DFT results

compound & space group & system & theory & remark & result & observed \\
\hline
IrSbP & P2₁/c & +3% biaxial strain in the (001) plane & r2SCAN+SOC & - & energy relative to the unstrained cell 36.89 meV/atom; mean in-plane stress, positive in tension 9.941 GPa & - \\
PbZn₃SSe₃ & Pmm2 & - & PET-OMat-S (machine-learned potential) & - & volume 26.1 Å³/atom & - \\
LiHfPdAl & F4̄3m & - & PBEsol+DMFT & - & computed band gap 0.70 eV & - \\
La₂ZnCu₃ & Pmm2 & - & DFT-PBEsol & - & density of states within about 0.2 eV of the Fermi level 0.686 states/eV per atom; shear modulus (Hill average) 19.01 GPa; Young's modulus (Hill average) 52.32 GPa; Drude plasma energy (mean over directions) 4.507 eV; resistivity times mean free path, ρλ (mean over directions) 13.47 10⁻¹⁶ Ω m²; Poisson's ratio (Hill average) 0.376 & - \\
BiSb₅O₈S & P1 & - & optPBE-vdW & doubtful: the cell and its end members may not have kept one structure & energy of mixing from Bi6O8S and Sb6O8S in the R-3 structure -4.603 meV/atom & - \\
In₂O₃ & C2/m & on the lattice of Y2O3 & DFT-HSE06 & - & computed band gap 1.45 eV & unstrained In2O3 (bixbyite, Ia-3): band gap = 2.9 eV \\
SrCO₃ & R3m & -1% uniaxial strain along [1-100] & DFT-PBEsol & - & energy relative to the unstrained cell 0.488 meV/atom; uniaxial stress, positive in tension -1.227 GPa & - \\
TaNbNi & Cmmm & - & rVV10 & - & density of states within about 0.4 eV of the Fermi level 0.948 states/eV per atom & - \\
PtSiS & Pca21 & - & PET-MAD-S 1.6 (machine-learned potential) & - & shear modulus (Hill average) 87.46 GPa; Young's modulus (Hill average) 216.6 GPa; Poisson's ratio (Hill average) 0.238; longitudinal speed of sound in a polycrystal 5.435 km/s; transverse speed of sound in a polycrystal 3.187 km/s; elastic Debye temperature 414.0 K & - \\
Ba₃P₂O₂S₆ & P3̄m1 & - & DFT-r2SCAN & - & mean electron effective mass 0.53 m_e & - \\
NaAgCdSiTe₄ & I4̄ & - & DFT-PBEsol & - & formation energy -0.29 eV/atom & - \\
CsGaAsH & P3m1 & on the lattice of CsGaPH & DFT-PBEsol & - & computed smallest direct gap 1.277 eV & - \\
Be2SnSiP4 & I-4 & +3% biaxial strain in the (001) plane & DFT-r2SCAN & - & volume 18.9 Å³/atom & - \\
K5PS & P4/mmm & - & DFT-HSE06 & - & computed band gap 1.26 eV & - \\
Bi4Te3O4 & Amm2 & - & DFT-PBEsol & - & density of states within about 0.4 eV of the Fermi level 0.186 states/eV per atom & - \\
Tl₂CdZnF₆ & P4/mmm & +1.2% biaxial strain in the (001) plane & DFT-HSE06 & - & computed smallest direct gap 5.121 eV; energy relative to the unstrained cell 1.481 meV/atom; mean in-plane stress, positive in tension 1.411 GPa & - \\
AgAl₃P₂Te₂ & P4̄m2 & - & DFT-PBEsol & - & elastic Debye temperature 279.9 K & - \\
HgGeS & P3m1 & - & r2SCAN+rVV10 & - & lattice constant a 3.437 Å; lattice constant c 7.330 Å; density 6.758 g/cm³; mean distance to the nearest neighbour 2.747 Å; shortest distance from Ge to its first shell of neighbours 2.402 Å; longest distance from Ge to its first shell of neighbours 2.402 Å & - \\
LaCoNiB₂ & I4̄m2 & - & SevenNet-0 (machine-learned potential) & - & volume 13.3 Å³/atom & - \\
GeTe₂ & I4/mmm & - & SCAN+rVV10 & - & volume 29.3 Å³/atom & - \\
D03-ordered Fe₃Al & - & - & r2SCAN+SOC & - & net magnetic moment 1.87 μB/atom & saturation moment per atom = 1.3 μB \\
Na₂LiMoF₆ & Fm3̄m & - & r2SCAN+D3(BJ) & - & net magnetic moment 0.30 μB/atom & - \\
TiSnTe₄ & P222₁ & - & AM05 & - & computed band gap 0.00 eV & - \\
Pb₂SrS₃ & P3̄m1 & - & MACE-MPA-0 (machine-learned potential) & - & elastic constant C44 36.47 GPa; Poisson's ratio (Hill average) 0.266; longitudinal speed of sound in a polycrystal 3.752 km/s; transverse speed of sound in a polycrystal 2.118 km/s; elastic Debye temperature 232.4 K & - \\